Crystal, Space group, Theory, Remark, Highest-frequency Γ mode without LO–TO splitting [cm⁻¹]
V2RhC, R3m, PET-OMAD-S (machine-learned potential), without LO-TO splitting, 747